{"compound": "Cl loss from SiHCl3* to give SiHCl2* and Cl* on the Si-terminated (10-12) facet of TaSi2 already carrying 7.9 Br adatoms per nm²", "system": "cell cross-section 1.53 nm^2", "method": "harmonic transition-state theory on RPBE//rev-vdW-DF2", "remark": "the surface itself rearranges; the layer has a lower arrangement that the search missed; the layer rearranges into a higher form than its reference, and a lower one may exist; may include a further rebuilding of the surface; only an estimate, as no saddle converged; the reactant is unbound in this method, so this means little", "lg(k_fwd/s⁻¹) at 200 °C": -26.4, "lg(k_fwd/s⁻¹) at 300 °C": -19.8, "lg(k_fwd/s⁻¹) at 400 °C": -15.1}
{"compound": "short-circuited W(110)/Pca2_1-Hf0.5Zr0.5O2(001)/W(110) heterostructure", "system": "8 cation planes thick, ordered alloy, bcc W strained to fit the film, abrupt single-domain model, polarization counted from cubic fluorite, with Y in place of all the outermost cations and 1/2 O removed for each outermost cation at its top interface, at the bottom electrode", "method": "RPBE on r2SCAN+rVV10 geometries", "remark": "the same calculation in r2SCAN+rVV10 missed its lab check; includes any change in the interface's bonding", "n-type SBH difference between polarization states (away from minus toward the electrode) [eV]": -0.57}
{"compound": "wurtzite GaN", "system": "B_Ga–Fe_Ga pair, most favourable atomic arrangement for each defect charge", "method": "HSE06", "remark": "a charge isn't stable at this strain; not checked against measurements", "formation energy at -2% (001) biaxial strain relative to the unstrained crystal, charge state +1, Fermi level at the valence band maximum [meV]": -188}
{"compound": "initially clean buckled-dimer Si(100)-p(2×2) with 10.2 Cl atoms added per nm²", "system": "one impact of a neutral 25 eV Kr atom, perpendicular incidence, path 1.55 Å from one Cl lying 0.7 Å below the top and 1.81 Å from a second Cl lying 1.9 Å below the top, slab temperature 0 K, depths referenced to the highest host atom, positive downward", "method": "r2SCAN molecular dynamics", "remark": "one trajectory, not a mean", "Ek(slab) after 47.2 fs [eV]": 5.38, "Ek(slab) after 58.9 fs [eV]": 7.57, "Ek(slab) after 126.6 fs [eV]": 6.04, "Ek(slab) after 258.6 fs [eV]": 7.67, "Ek(slab) after 393.6 fs [eV]": 6.10, "Ek(slab) after 516.6 fs [eV]": 6.36}
{"compound": "cubic Mg1 Se8 Zn7", "space_group": "F-43m, no. 216", "system": "Si_Zn, ordered alloy, site 24g, 4 × Se at ⟨d⟩ = 2.46 Å, defect-favouring growth conditions, Δμ(Si) = 0 eV and Δμ(Zn) = -0.85 eV vs. the elements", "method": "r2SCAN with HSE06 band edges", "remark": "not checked against measurements", "charge-state +2 formation energy (EF at the VB maximum) [eV]": -1.21, "charge-state 0 formation energy (EF at the VB maximum) [eV]": 2.27}
{"compound": "diffusion of the pair of substitutional Co and a vacancy on Si sites in bulk C11b MoSi2", "method": "r2SCAN", "remark": "not checked against measurements", "migration activation energy [eV]": 0.68}
{"compound": "the reaction Ni(acac)2(g) + 23/2 O2(g) → Ni(s) + 10 CO2(g) + 7 H2O(g)", "system": "acac: acetylacetonate", "method": "rev-vdW-DF2", "remark": "this method missed its lab check, putting depositions too far uphill", "E_elec(products) − E_elec(reactants) [eV]": -47.10, "reaction Gibbs energy at 200 °C with all gaseous species at partial pressures of 1 bar [eV]": -49.74, "reaction Gibbs energy at 300 °C with all gaseous species at partial pressures of 1 bar [eV]": -50.32, "reaction Gibbs energy at 400 °C with all gaseous species at partial pressures of 1 bar [eV]": -50.91}
{"compound": "isolated slab of 6 cation layers cleaved from bulk rutile TiO2 (P42/mnm) along the (101) plane", "system": "2×1 cell, 1 × (3 O replaced by 2 N) on each face per 50 Å² cell", "method": "r2SCAN+rVV10", "remark": "not checked against measurements; the k-mesh can miss a band edge", "energy from the valence band maximum to the vacuum level (average of both surfaces) [eV]": 7.37, "χ (mean of both faces) [eV]": 5.04, "calculated E_gap (counting any surface states) [eV]": 2.33}